Simulation summary

We ran HSE12s on a (001) surface slab of NbGe (thickness ~10 Å, Ta replacing the outermost Nb atoms) and found that its density of states within about 0.2 eV of the Fermi level is 0.326 states/eV per atom.